An isolated sheet of GeSb2S2Te2 was studied in rVV10, where its hole eff. mass (directional harmonic avg.) equals 1.603 m_0. Within GGA-PBEsol, Ga2GeSiO7 (Cm) is found to have a ρ of 4.822 g/cm³, a mean nearest-neighbour (NN) spacing of 1.722 angstrom, a cell parameter a of 6.391 angstrom, a b of 8.084 angstrom, a lattice parameter c of 4.930 angstrom and a conventional unit cell angle β of 107.8 °.